DFT results

Compound  Case  Method  Remark  Core-level Ir 4f7/2 binding energy (from the Fermi level, calibrated to one measured line) [eV]  Core-level Ir 4f7/2 binding-energy shift (relative to the substrate's own line) [eV]
(2×2) phase of fcc-site O on Ir(111) at 1/4 ML coverage  surface Ir atom (bonded to H and 9 Ir; 1.2 Å below the adsorbate-free surface's top heavy atom) beside intact adsorbed SiHMe3, adsorption density 0.98 nm⁻²  RPBE ΔSCF on r²SCAN+rVV10 geometries  its lab check passed, but had no case like this; at best metastable, as a reacted form is lower  60.47  -0.34